{"formula": "RbMgRhCl6 (11-20) surface", "sg": "P312", "case": "12.5 Å thick film", "xc": "HSE06", "computed band-gap energy [eV]": 2.61}
{"formula": "Ba6Al3InO12", "sg": "Amm2", "xc": "HSE06", "computed band-gap energy [eV]": 2.67}
{"formula": "SnZnS2", "sg": "P6_3mc", "xc": "HISS", "computed band-gap energy [eV]": 1.17}
{"formula": "SbNO", "sg": "Cc", "xc": "DD-RSH-CAM", "computed band-gap energy [eV]": 3.70}
{"formula": "CePdCd", "sg": "P-62m", "xc": "PBEsol", "computed band-gap energy [eV]": 0.00}
{"formula": "SrFe2P2 (101) surface", "sg": "I4/mmm", "case": "7.1 Å thick film", "xc": "r2SCAN", "remark": "doubtful", "computed band-gap energy [eV]": 0.00, "experimental value": "bulk SrFe2P2 (I4/mmm): band gap = 0 eV (a metal, no gap)"}
{"formula": "PtSnNb2S8", "sg": "Pm", "xc": "HSE06", "computed band-gap energy [eV]": 0.00}
{"formula": "BaPtO3", "sg": "P63mc", "xc": "revM06", "computed band-gap energy [eV]": 5.87}
{"formula": "Hf6Ga2N", "sg": "P4/mmm", "xc": "PBEsol", "computed band-gap energy [eV]": 0.00}
{"formula": "Hg2MgCd5Te8", "sg": "Pm", "xc": "r2SCAN", "computed band-gap energy [eV]": 0.63}
{"formula": "FeAlGe (001) surface", "sg": "P4/nmm", "case": "21.9 Å thick film", "xc": "HSE06", "computed band-gap energy [eV]": 0.00}
{"formula": "Hf6GeAs2 (10-10) surface", "sg": "P-62m", "case": "18.7 Å thick film", "xc": "HSE06", "computed band-gap energy [eV]": 0.00}